r2SCAN+rVV10 predicts that an inhibitor layer of trimethoxy(phenyl)silane (bound by SiPh(OMe)3 + H* → SiC8H11O2* + CH4O) on amorphous SiO2 surface bearing 4.1 OH groups per nm² (1.45 nm² supercell, coverage of 0.7 molecules/nm²) (remark: one patch of a glass that a learned potential made; the slab has a lower form; this layer may not form) has a mean length of the Si-O bonds to the surface of 1.63 Å, a mean Bader charge of a molecule's largest adsorbed fragment of 0.90 e and a change in the cell's dipole moment from the uninhibited surface (positive if its positive end points outward) of 0.22 e Å. r2SCAN+rVV10 gives an inhibitor layer of (dimethylamino)dimethyl(octyl)silane (bound by SiMe2(nOct)(NMe2) + H* → SiC10H23* + C2H7N) on amorphous Al2O3 surface bearing 7.2 OH groups per nm² (1.11 nm² supercell, coverage of 0.9 molecules/nm²) (remark: one patch of a glass that a learned potential made; the slab has a lower form) a mean length of the Si-O bonds to the surface of 1.65 Å, a mean Bader charge of a molecule's largest adsorbed fragment of 0.84 e and a change in the cell's dipole moment from the uninhibited surface (positive if its positive end points outward) of 0.00 e Å. r2SCAN+rVV10 predicts that a full inhibitor layer of chlorotrimethylsilane (bound by SiMe3Cl + H* → SiC3H9* + HCl) on amorphous HfO2 surface bearing 6.7 OH groups per nm² (1.19 nm² supercell, coverage of 2.5 molecules/nm²) (remark: one patch of a glass that a learned potential made) has a mean length of the Si-O bonds to the surface of 1.66 Å, a mean Bader charge of a molecule's largest adsorbed fragment of 0.84 e and a change in the cell's dipole moment from the uninhibited surface (positive if its positive end points outward) of 0.15 e Å.